Computed values

Q: What does r²SCAN+rVV10 give for Sc2SnPo4 (space group C2/m)?
A: The n(Sc 3d) per atom summed over filled states is 1.7, the occupied Sc 3d band center relative to the valence band maximum is -2.33 eV, the n(Sn 5s) per atom summed over filled states is 1.9, the occupied Sn 5s band center relative to the valence band maximum is -6.49 eV, the n(Sn 5p) per atom summed over filled states is 1.9 and the occupied Sn 5p band center relative to the valence band maximum is -3.91 eV.

Task: estimate the r²SCAN+U result for CuMg$_{14}$NiO$_{16}$ (space group Pmmm, No. 47).
Answer: average net Bader charge per Cu atom 1.16 e, average net Bader charge per Mg atom 1.74 e, average net Bader charge per Ni atom 1.25 e and average net Bader charge per O atom -1.68 e